DFT results

Pb5Sn2S5Se2 (Cm), neutral Va_S (site 5 of 5), supercell size: 42 atoms, reference: pure elements by DFT (LDA) (remark: doubtful: it includes the strain energy of another functional's geometry) -> formation energy 2.5 eV
K2OsO2Cl4 (I4/mmm), (101) surface, 5.4 Å film by hybrid DFT (HSE06) -> calculated lowest direct band-gap energy E_dir 3.375 eV
fergusonite yttrium niobate, Cu_Nb, 1/4 substitution by DFT-PBEsol -> energy of substitution 11.8 eV
Y4RuPt3 (P4/mmm), La substituting for Y (14-fold site), 1 in 16 by DFT (r2SCAN) -> energy of substitution 0.5 eV
NbMn4P2 (001) (P4_2/mnm), film 7.2 angstroms in thickness by HISS (remark: doubtful: it includes the strain energy of another functional's geometry) -> E_surf 2.7 J/m^2
D019 trititanium aluminide, Mg_Al, 1/6 substitution by r2SCAN+rVV10 -> energy of substitution 2.0 eV
Co2RuNiCu3 (Amm2) by DFT-PBEsol -> volume 11 Å^3/atom
Cd2Zn3S3Se2 (Imm2) by Stillinger-Weber (force field) (remark: without LO-TO splitting) -> top zone-centre optical mode 443 cm-1
V2Pd3Au3 (Fmmm) by HSEsol -> magnetization M 0.7 μ_B/atom
SrTlO2Br (P2_1/m) by PBEsol+D3(BJ) (remark: doubtful) -> hole conductivity effective mass (directional harmonic mean) 3.718 mₑ
Sc4GaGeC2 (11-20) (P-6m2), film 8.2 angstroms in thickness by DFT (r2SCAN) -> average nearest-neighbour interatomic distance 2.283 angstrom, distance between the top and bottom atomic planes of the slab 6.445 angstrom, closest atom–atom distance 2.129 angstrom
HfSHBr, In_Hf in a sheet, 1/9 substitution by HSEsol -> calculated largest energy gap near the Fermi level 2.644 eV, maximum local spin moment 0.061 Bohr magnetons
PbAt2 (C2/m), I_At, 1/24 substitution by optB88-vdW (remark: doubtful: it includes the strain energy of another functional's geometry) -> energy of substitution -0.4 eV
Ta2Cr (I4/mmm) by HISS -> density of electronic states g(E) within roughly 0.4 eV on either side of the Fermi level 0.700 states/eV per atom
CaInCl3 (Cmcm), neutral Va_Cl (site 2 of 2), cell size N_atoms = 30 by BEEF-vdW -> total spin magnetic moment of the cell 0.999 Bohr magnetons, maximum local spin moment 0.099 Bohr magnetons
YAgSeTe (C2/m) by hybrid DFT (HSE06) -> a-axis lattice constant 8.001 angstrom, unit-cell edge length b 4.621 angstrom, unit-cell edge length c 12.10 angstrom, volumetric mass density 6.139 g cm⁻³, average nearest-neighbour interatomic distance 2.829 angstrom, average bond length from Se to its 7 closest atoms 3.083 angstrom
Sr2MgAu4Ge3 (P-4m2), Ag_Au (site 1 of 3), 1/16 substitution by DFT-PBEsol -> energy of substitution 0.3 eV
Y5Sc4In4 (101) (I4/m), film 4.4 angstroms in thickness by r2SCAN+D3(BJ) -> calculated band gap Eg 0.0 eV
Ni8Ge (I4/mmm), neutral Va_Ni (next to 1 Ge and 11 Ni), cell size N_atoms = 27 by DFT (r2SCAN) -> average outward displacement of the defect's nearest neighbors -0.024 angstrom, maximum atomic displacement in the host lattice 0.056 angstrom
BaSrMg2Bi4 (I4mm) by MACE-MPA-0 (machine-learned potential) -> volume 34 Å^3/atom
Ti4FeNi (010) (Cmmm), film 14.3 angstroms in thickness by DFT (r2SCAN) (remark: doubtful) -> work function 3.8 eV
In3Al3GaP2As5 (Cm) by hybrid DFT (HSE06) -> average bond length from Al to its 4 closest atoms 2.462 angstrom, average bond length from Ga to its 4 closest atoms 2.458 angstrom
Ga3Al19In2Sb24 (P31m), close pair by r2SCAN+D3(BJ)-ATM -> pair interaction energy (negative = attractive) 0.076 eV
Au5Ag2 (P-1), neutral Va_Ag, cell size N_atoms = 28 by DFT-PBEsol -> density of electronic states g(E) within roughly 0.4 eV on either side of the Fermi level 0.284 states/eV per atom
In3GaSb4 (C2), Te_Sb (site 1 of 2), 1/12 substitution by PET-OMat-S (machine-learned potential) -> energy of substitution -0.3 eV
Sc8C2Bi3Pb (Amm2) by hybrid DFT (HSE06) -> E_f -0.8 eV atom⁻¹
CaLaS2 (P4/mmm), (110) surface, 17.2 Å film by DFT-PBEsol -> E_surf 0.6 J/m^2
SnGe5C2 (P1), neutral Ge_C (next to 4 Ge), cell size N_atoms = 32 by DFT (r2SCAN) (remark: doubtful: the average over energy may be far from the value at the Fermi level itself, and can even change the other way) -> density of electronic states g(E) within roughly 0.4 eV on either side of the Fermi level 0.029 states/eV per atom
2H-BaNiO3 (P63/mmc), Rb substituting for Ba, 1 in 6 by vdW-DF-cx -> calculated largest energy gap near the Fermi level 1.119 eV, calculated occupied-unoccupied gap 0.000 eV
La5P4As (Immm), (100) surface, 8.5 Å film by hybrid DFT (HSE06) -> ionisation energy 3.7 eV
Co5Pt6Cu (Cmmm) by DFT (r2SCAN) -> volume 13 Å^3/atom
Ag6NiF8 (R-3) by DFT (r2SCAN) -> density of electronic states g(E) within roughly 0.4 eV on either side of the Fermi level 0.186 states/eV per atom, spin polarization near the Fermi level -62.38 %, maximum local spin moment 1.723 Bohr magnetons